Simulation summary

formula, case, functional, remark, ¹⁷O quadrupolar coupling constant C_Q [MHz], electric field gradient asymmetry parameter
low-density amorphous InGaZnO4 (5.53 g/cm³), "O atom (of a hydroxyl; neighbours Zn at 1.87 Å (which has 4 O), Zn at 1.93 Å (4 O); H at 0.989 Å; 0.99 Å from the defect) at interstitial H (charge +1; as a hydroxyl; nearest metals Zn at 2.4 Å, Zn at 2.5 Å, Zn at 2.7 Å, In at 3.1 Å and Ga at 3.4 Å)", HSE06 on r²SCAN geometries, "such values missed their lab check; a learned potential made the glass; includes a lasting rearrangement of the glass; the sign means little, as η is near 1", 5.10, 0.88